Calculated properties

r²SCAN+rVV10 gives Si(100)-(2×1) with one Cl on each dimer atom and adsorbed N2O (coverage 0.85 × 10¹⁴ cm⁻², molecular state) (remark: at best metastable, as a reacted form is lower in r2SCAN+rVV10) a Q_Bader(adsorbate), net of -0.01 e and a ΔE_vac on adsorption of 0.00 eV.
rev-vdW-DF2 gives CH2CHC adsorbed on tetragonal MoSi2(110) with mixed Mo/Si termination an adsorbate net charge from Bader charge analysis of -1.71 e, an adsorption-induced work function shift Δφ for a surface area of 1.25 nm² per adsorbate of -0.12 eV and a highest unscaled harmonic adsorbate frequency ω_max of 3109 1/cm.